First-principles data

* stannite CZTSe: GGA-PBEsol incompressibility 66 GPa
* tetragonal K₄Te₄Zr [P4₂/nmc]: r2SCAN+rVV10 E_form -1.22 eV/atom